With PBEsol, we obtain for Zr migration by the vacancy mechanism in theta-TaN in P-6m2 (path: the lowest for long-range travel, on Ta's site, paired with a vacancy of Ta) (remark: a rival form or path lies close; not checked against measurements) a migration volume (positive if pressure raises the barrier) of 3.0 Å³, a slope of the migration barrier with tensile biaxial strain in the (001) plane of -205 meV/%, a slope of the migration barrier with tensile strain under uniaxial stress along [100] (minimum over orientations) of -136 meV/% and a slope of the migration barrier with tensile strain under uniaxial stress along [100] (maximum over orientations) of 42 meV/%. With HSE06, we obtain for Pd hopping between interstitial positions in theta-alumina (path: the lowest for long-range travel along one line, charge +2) (remark: a rival form or path lies close; not checked against measurements) a migration volume (positive if pressure raises the barrier) of 4.2 Å³, a slope of the migration barrier with tensile biaxial strain in the (001) plane of -278 meV/% and a slope of the migration barrier with tensile strain under uniaxial stress along [100] of -95 meV/%. With r2SCAN, we obtain for Sb migration by the interstitial mechanism in monoclinic ZrO2 in P21/c (path: the lowest for long-range travel within one plane, charge -1) (remark: a rival form or path lies close; not checked against measurements) a migration volume (positive if pressure raises the barrier) of 1.7 Å³, a slope of the migration barrier with tensile biaxial strain in the (001) plane of -199 meV/% and a slope of the migration barrier with tensile strain under uniaxial stress along [100] of 53 meV/%.